{"compound": "Sr3TeS2", "space_group": "P-3m1", "system": "p-type conduction", "method": "HSE06 + spin-orbit coupling", "max. power factor/τ (T = 300 K) [×10¹⁰ W/(m K² s)]": 4.1, "max. power factor/τ (T = 600 K) [×10¹⁰ W/(m K² s)]": 7.9, "max. power factor/τ (T = 900 K) [×10¹⁰ W/(m K² s)]": 12}
{"compound": "Ba3Sr3As4P2", "space_group": "P-62m", "system": "conduction electrons", "method": "HSE06 + spin-orbit coupling", "max. power factor/τ (Seebeck magnitude ≥ 100 μV/K, T = 900 K) [×10¹⁰ W/(m K² s)]": 36}
{"compound": "NaLuS2 (sodium lutetium sulfide)", "space_group": "R-3m", "system": "p-type conduction", "method": "r2SCAN + spin-orbit coupling", "max. power factor/τ (Seebeck magnitude ≥ 100 μV/K, T = 300 K) [×10¹⁰ W/(m K² s)]": 9.3}
{"compound": "low cristobalite (silica)", "system": "conduction electrons", "method": "HSE06 + spin-orbit coupling", "max. power factor/τ (T = 300 K) [×10¹⁰ W/(m K² s)]": 3.1, "max. power factor/τ (T = 600 K) [×10¹⁰ W/(m K² s)]": 8.5, "max. power factor/τ (T = 900 K) [×10¹⁰ W/(m K² s)]": 16}
{"compound": "ZnZrNb2O8", "space_group": "P2", "system": "p-type conduction", "method": "r2SCAN + spin-orbit coupling", "max. power factor/τ (T = 300 K) [×10¹⁰ W/(m K² s)]": 15, "max. power factor/τ (T = 600 K) [×10¹⁰ W/(m K² s)]": 23, "max. power factor/τ (T = 900 K) [×10¹⁰ W/(m K² s)]": 25}
{"compound": "K2TiF6 (potassium fluorotitanate)", "space_group": "P63mc", "system": "conduction electrons", "method": "r2SCAN + spin-orbit coupling", "remark": "The electrons are so heavy that they may hop rather than move in bands, which the calculation assumes", "max. power factor/τ (T = 300 K) [×10¹⁰ W/(m K² s)]": 4.4, "max. power factor/τ (T = 600 K) [×10¹⁰ W/(m K² s)]": 2.9, "max. power factor/τ (T = 900 K) [×10¹⁰ W/(m K² s)]": 2.1}
{"compound": "SmOCl", "space_group": "P4/nmm", "system": "electrons", "method": "r2SCAN + spin-orbit coupling", "max. power factor/τ (T = 300 K) [×10¹⁰ W/(m K² s)]": 12, "max. power factor/τ (T = 600 K) [×10¹⁰ W/(m K² s)]": 30, "max. power factor/τ (T = 900 K) [×10¹⁰ W/(m K² s)]": 51}
{"compound": "InTa3O9", "space_group": "P21/m", "system": "electrons", "method": "r2SCAN + spin-orbit coupling", "max. power factor/τ (T = 300 K) [×10¹⁰ W/(m K² s)]": 5.0, "max. power factor/τ (T = 600 K) [×10¹⁰ W/(m K² s)]": 14, "max. power factor/τ (T = 900 K) [×10¹⁰ W/(m K² s)]": 21}
{"compound": "Sr5OS4", "space_group": "I4", "system": "p-type conduction", "method": "r2SCAN + spin-orbit coupling", "max. power factor/τ (T = 300 K) [×10¹⁰ W/(m K² s)]": 13, "max. power factor/τ (T = 600 K) [×10¹⁰ W/(m K² s)]": 37, "max. power factor/τ (T = 900 K) [×10¹⁰ W/(m K² s)]": 55}
{"compound": "Cs2UO4 (cesium uranate)", "space_group": "I4/mmm", "system": "conduction electrons", "method": "HSE06 + spin-orbit coupling", "max. power factor/τ (T = 300 K) [×10¹⁰ W/(m K² s)]": 7.1, "max. power factor/τ (T = 600 K) [×10¹⁰ W/(m K² s)]": 12, "max. power factor/τ (T = 900 K) [×10¹⁰ W/(m K² s)]": 18}
{"compound": "Pd5InAs", "space_group": "P4/mmm", "system": "electrons", "method": "r2SCAN + spin-orbit coupling", "remark": "The undoped crystal's own electrons and holes change the coefficient by 10 μV/K or more up to 10²¹ per cm³ at 300 K, up to 10²¹ at 600 K and up to 10²¹ at 900 K, and the second set's often at heavier doping and lower temperature too. Those values hang on the overlap, and on giving electrons and holes the same relaxation time. r2SCAN can close a real gap", "max. power factor/τ (T = 300 K) [×10¹⁰ W/(m K² s)]": 0.12, "max. power factor/τ (T = 600 K) [×10¹⁰ W/(m K² s)]": 0.93, "max. power factor/τ (T = 900 K) [×10¹⁰ W/(m K² s)]": 2.8}
{"compound": "Mg2Nb2O7", "space_group": "P-1", "system": "conduction electrons", "method": "r2SCAN + spin-orbit coupling", "remark": "The electrons are so heavy that they may hop rather than move in bands, which the calculation assumes", "max. power factor/τ (T = 300 K) [×10¹⁰ W/(m K² s)]": 6.6, "max. power factor/τ (T = 600 K) [×10¹⁰ W/(m K² s)]": 7.4, "max. power factor/τ (T = 900 K) [×10¹⁰ W/(m K² s)]": 7.2}